At the r2SCAN meta-GGA level, hexagonal NbBC [#187] shows a mean density of states in a window of roughly ±0.4 eV centred on EF of 0.340 states/eV per atom.
At the HSE06 hybrid DFT level, hexagonal Au2SnBi [#187] (remark: doubtful: it includes the strain energy of another functional's geometry) shows a heat of formation of -0.06 eV per atom.
According to PET-OMat-S (machine-learned potential), tetragonal MnNiZn4Cd2 [#123] has a θD from the mean sound velocity of 247.6 K.
At the SevenNet-0 (machine-learned potential) level, the (1 1 0) face of full-Heusler HfNi2Sn [#225] (8.8 Å thick film) shows a γ_surf of 0.90 J m-2.
According to r2SCAN meta-GGA, Pd4Ge4SeS3 [P1] has a heat of formation of -0.48 eV per atom.
At the HISS level, the (11-20) face of rhombohedral IrCo2NiGa4 [#166] (10.3 Å thick film) shows a calculated Eg of 0.00 eV.
At the SG4 level, palladium-site platinum (site 2 of 5) in tetragonal Pd12AuSn3 [#123] (1 of 24 replaced) (remark: doubtful: it includes the strain energy of another functional's geometry) shows a substitutional energy of 0.14 eV.
At the HSE06 hybrid DFT level, the (1 0 0) face of monoclinic cesium tetrafluoroantimonate(III) [#5] (3.8 Å thick film) shows an E_vac − E_CBM of 1.94 eV.